| Formula | Space group | Case | Method | Remark | Result |
|---|---|---|---|---|---|
| clean Ir(111) | - | reaction OH* → O* + H* (ligand's decomposition on a metal; following H2O → OH* + H), 1.02 nm² surface cell | transition-state theory on RPBE//r2SCAN+rVV10 | - | base-10 logarithm of the barrier-crossing rate constant in s⁻¹ at 100 °C 2.1; base-10 logarithm of the barrier-crossing rate constant in s⁻¹ at 200 °C 4.4; base-10 logarithm of the barrier-crossing rate constant in s⁻¹ at 300 °C 5.9; base-10 logarithm of the barrier-crossing rate constant in s⁻¹ at 400 °C 7.0 |
| NH3 on the Si-terminated IrSi(011) surface (axes b < a < c) | - | - | detailed balance with unit sticking on optB88-vdW//rev-vdW-DF2 | the same calculation in rev-vdW-DF2 missed its lab check on binding energies | log10(kd/s⁻¹) for desorption at 200 °C 3.8; log10(kd/s⁻¹) for desorption at 300 °C 5.8; log10(kd/s⁻¹) for desorption at 400 °C 7.1 |
| TiSi2 | No. 70 | self-supporting film (orientation (001), thickness 0.64 nm), thickness of 3 atomic layers, top surface covered by an ordered layer of adsorbed fluorine at 5.1 atoms nm⁻², lattice parameters ordered a < b < c | r²SCAN | magnetic here, unlike the bulk, perhaps spuriously; functionals differ widely on its moments | electronic density of states D(EF) per atom of the conducting material 0.476 states/(eV atom) |
| neutral B atom interacting with a neutral Se atom in vacuum | - | lowest electronic state found, classical scattering, repulsive part of the potential, vs. center-of-mass energy | scalar-relativistic CCSD(T) | not checked against measurements | transport cross section at 100 eV 2.24 Å²; transport cross section at 300 eV 1.19 Å²; transport cross section at 1000 eV 0.534 Å²; transport cross section at 3000 eV 0.213 Å² |
| a-InGaZnO (In:Ga:Zn = 10:1:1) | - | In atom (bonded to 6 O; 3.56 Å from the defect) at an O vacancy (charge +2; the missing O was bonded to 3 In and 1 Zn; nearest metals Zn at 2.1 Å, In at 2.2 Å, In at 2.3 Å, In at 2.3 Å and Ga at 3.4 Å) | LAK on r2SCAN geometries | such values missed their lab check, which had only other elements; a learned potential made the glass | ¹¹⁵In C_Q 130 MHz |
| a-InGaZnO (In:Ga:Zn = 4:1:1) | - | Zn atom (bonded to 5 O; 3.68 Å from the defect) at interstitial H (charge +1; as a hydroxyl; nearest metals Ga at 2.4 Å, In at 2.6 Å, In at 2.6 Å, In at 2.9 Å and Ga at 3.2 Å) | HSE06 on r2SCAN geometries | such values missed their lab check; a learned potential made the glass | QCC C_Q for Zn-67 -27.5 MHz |
| clean W(110) | - | reaction CF3COOH → C2OF3* + O* + H* (in which further bonds part too), 1.13 nm² supercell, gas pressure 10 Pa | transition-state theory on optB88-vdW//r2SCAN+rVV10 | r2SCAN+rVV10 missed its lab check on sticking probabilities; other bonds change too | log10 of the rate constant of the reverse reaction in s⁻¹ at 250 °C -18.3 |
| the Σ5 (001) twist grain boundary in bcc Ta | - | - | r²SCAN | this method missed its lab check | excess energy of the grain boundary per unit area 1.249 J/m²; interfacial excess volume per unit area 0.31 Å |
| a-Al2O3 on monolayer WSe2 | - | mean line of the regular W atoms inside the monolayer WSe2 in a stack | PBEsol ΔSCF on HSE06+D3(BJ) geometries | one small model of the interface | core-level W 4f7/2 binding energy (from the valence band maximum of monolayer WSe2, calibrated to one measured line) 31.60 eV |
| third transition state in the aqueous cleavage of the Si-O bond of Si(OSi(OH)3)2(OH)-OSi(OH)3 (a cluster model of SiO2) by acid hydrolysis with H3O⁺ | - | 3 further explicit waters, etchant at 1 mol/L, associative path; at this point: Si-O breaks and H transfer | B3LYP-D4/C-PCM | - | internuclear distance of the scissile Si–O bond to the leaving group 2.289 Å; magnitude of the imaginary wavenumber 118 cm⁻¹ |
| gaseous RhCp(py)⁺ | - | rearranged, cation of: (cyclopentadienyl)(pyridine)rhodium | ωB97M-V//ωB97X-D3(BJ) | - | spin multiplicity of the ground state 2 |
| α-cristobalite SiO2(101) with 4.9 single silanols per nm² | - | reaction O-SiH3* + H2O2 → O-SiH2(OOH)* + H2 (co-reactant's ligand exchange; following O-H* + SiH3(NiPr2) → O-SiH3* + HNiPr2; the grafted Si is bonded to one O of the surface), 1.63 nm² cell | r2SCAN+rVV10 | - | Si–O distance for the bond formed in the reaction, in the product 1.67 Å |